[r2SCAN with HSE06's shift] Si9As21Sb40Se30 glass (remark: a learned potential made the glass; this method failed a lab check: Tauc gap, between like materials): calculated optical band gap (Tauc) = 0.606 eV
[r2SCAN with HSE06's shift] 46La2O3·30.7HfO2·23.4ZrO2 glass (remark: a learned potential made the glass): calculated optical band gap (Tauc) = 5.21 eV, n (λ = 633 nm) = 2.089
[r2SCAN with HSE06's shift] (GeO2)0.53(SiO2)0.47 glass (remark: a learned potential made the glass): calculated optical band gap (Tauc) = 5.27 eV, n (λ = 633 nm) = 1.563
[r2SCAN with HSE06's shift] 70.9Nb2O5·29.1TiO2 glass (remark: a learned potential made the glass): calculated optical band gap (Tauc) = 4.04 eV
[r2SCAN with HSE06's shift] Hf0.53Si0.47O1.769N0.154 glass (remark: a learned potential made the glass): calculated optical band gap (Tauc) = 5.01 eV, n (λ = 633 nm) = 1.828
[r2SCAN with HSE06's shift] 91.9GeO2·8.1Ta2O5 glass (remark: a learned potential made the glass): calculated optical band gap (Tauc) = 4.97 eV, n (λ = 633 nm) = 1.735
[r2SCAN with HSE06's shift] amorphous Ta62Hf20Ti18 oxide (remark: a learned potential made the glass): calculated optical band gap (Tauc) = 4.48 eV, n (λ = 633 nm) = 2.135
[r2SCAN with HSE06's shift] 58HfO2·34TiO2·8SrO glass (remark: a learned potential made the glass): calculated optical band gap (Tauc) = 4.43 eV, n (λ = 633 nm) = 2.153
[r2SCAN with HSE06's shift] amorphous Zr53Mg47 oxynitride with 46% N (remark: a learned potential made the glass): calculated optical band gap (Tauc) = 3.27 eV, n (λ = 633 nm) = 2.315
[r2SCAN with HSE06's shift] 57.3Ta2O5·38.7HfO2·4Al2O3 glass (remark: a learned potential made the glass): calculated optical band gap (Tauc) = 4.71 eV, n (λ = 633 nm) = 2.078
[r2SCAN with HSE06's shift] amorphous Si13Te87 (remark: a learned potential made the glass; this method failed a lab check: Tauc gap, between like materials): calculated optical band gap (Tauc) = 0.679 eV
[r2SCAN with HSE06's shift] 50.3HfO2·22.7Ta2O5·27GeO2 glass (remark: a learned potential made the glass): calculated optical band gap (Tauc) = 4.96 eV, n (λ = 633 nm) = 2.010